First-principles data

formula	space group	case	functional	remark	result	experiment
In$_4$SeS	R$\bar{3}$m, No. 166	under 2 GPa pressure	DFT-HSE06	-	electronic DOS in a window of about ±0.4 eV centered on the Fermi energy 0.300 states/eV per atom	-
GaPt$_2$Sc	Cmcm, No. 63	-	HSE12s	-	electronic DOS in a window of about ±0.2 eV centered on the Fermi energy 0.343 states/eV per atom	-
Ag7Zr6F31	R-3	-0.5% uniaxial strain along [11-20]	DFT-PBEsol	-	average electron effective mass 0.68 m0	-
Fe$_3$Re$_{13}$	Amm2, No. 38	-	MACE-MPA-0 (machine-learned potential)	-	bulk modulus B 278 GPa	-
Ga$_6$PdBa	P4/mmm, No. 123	-	PET-OMAD-S (machine-learned potential)	-	modulus of rigidity (Hill average) 29.80 GPa; aggregate Young's modulus Y (VRH) 77.37 GPa; C11 109.5 GPa; C12 36.57 GPa; C13 43.16 GPa; C33 110.3 GPa	-
orthorhombic ZrCaO$_3$	-	under 8 GPa pressure	DFT-HSE06	-	calculated direct band gap 5.789 eV	-
GaFe$_5$	P$\bar{3}$m1, No. 164	-	PET-OMat-S (machine-learned potential)	-	modulus of rigidity (Hill average) 56.10 GPa; aggregate Young's modulus Y (VRH) 147.4 GPa; C11 255.8 GPa; C12 91.63 GPa; C13 51.34 GPa; C33 286.6 GPa	-
GaNbTaC	Pm, No. 6	-	LDA+SOC	-	electronic DOS in a window of about ±0.2 eV centered on the Fermi energy 0.358 states/eV per atom	-
NiZrAs	Cmcm, No. 63	ε$_{biax}$ = +0.8% in the (001) plane	r²SCAN+D3(BJ)	-	electronic DOS in a window of about ±0.2 eV centered on the Fermi energy 0.759 states/eV per atom; strain energy per atom 1.231 meV/atom; average in-plane stress (σ$_{xx}$ + σ$_{yy}$)/2 (tensile > 0) 1.586 GPa	-
NiAl	C2/m, No. 12	ε$_{biax}$ = +1.5% in the (001) plane	DFT-r2SCAN	-	longest Ni–X distance (X = first-shell neighbor) 2.830 angstrom; out-of-plane strain ε$_⊥$ for the (001) orientation -0.896 %	-
CAsF5N2OS2	P21/c	-	vdW-DF	-	heat of formation -1.03 eV/atom	-
Ni2Cu2Al3	I4mm	-1.2% biaxial strain in the (001) plane	rev-vdW-DF2	-	electronic DOS in a window of about ±0.2 eV centered on the Fermi energy 0.324 states/eV per atom	-
AlPt$_3$Fe$_2$	Cmmm, No. 65	spin polarisation off	DFT-PBEsol	doubtful	energy relative to the ferromagnetically initialized state 655.0 meV per Fe atom	-
EuCo4Sb3	P4/mmm, #123	-	PBEsol+SOC	-	magnetic moment 0.90 μ_B/atom	-
AuMn$_3$V$_2$	P6$_3$/mmc, No. 194	-	DFT-r2SCAN	without LO-TO splitting	highest-frequency Γ mode without LO–TO splitting 378 cm⁻¹	-
BaNa$_4$As$_2$	R$\bar{3}$m, No. 166	+3% (10$\bar{1}$0) biaxial strain, out-of-plane dimension fixed	DFT-r2SCAN	-	average electron effective mass 0.12 m0	-
VZrS$_3$Se	Pm, No. 6	-0.75% [010] uniaxial strain	DFT-HSE06	-	magnetic moment 0.17 μ_B/atom	-
GeBi$_2$Sb$_2$Te$_7$	P$\bar{3}$m1, No. 164	-2.25% [11$\bar{2}$0] uniaxial strain	DFT (LDA)	-	average volume per atom 30.8 Å3/atom	-
La2LuAlO6	I4/m	-	DFT-r2SCAN	-	photon energy at which the absorption coefficient reaches 10 μm⁻¹ 4.794 eV; optical reflectance for 589 nm light 13.81 %; RI at 589 nm 2.183; extinction coefficient at 589 nm 0.000; RI at 193 nm 2.790; extinction coefficient at 193 nm 0.688	-
Al$_2$Cu	I4/mmm, No. 139	-	DFT-HSE06	-	calculated band-gap energy 0.00 eV	Al2Cu (Al2Cu type, I4/mcm): band gap = 0 eV (a metal, no gap)
Ca$_2$MgSbBi	Cmc2$_1$, No. 36	-	DFT-r2SCAN	without LO-TO splitting	highest-frequency Γ mode without LO–TO splitting 258 cm⁻¹	-
IrAg$_2$PbF$_8$	P2/m, No. 10	-	DFT-PBEsol	-	electronic DOS in a window of about ±0.4 eV centered on the Fermi energy 0.479 states/eV per atom; spin polarization ratio near the Fermi energy -28.30 %; max. atomic spin moment m$_s$ 0.534 μB	-
HfSiO$_4$	Cmmm, No. 65	ε$_{biax}$ = +2.4% in the (010) plane	DFT (LDA)	-	hole eff. mass (directional harmonic avg.) 1.616 m0	-
BaBiNaO6Ti	F-43m, No. 216	-	rMS-RPBEl	doubtful	hole eff. mass (directional harmonic avg.) 1.375 m0	-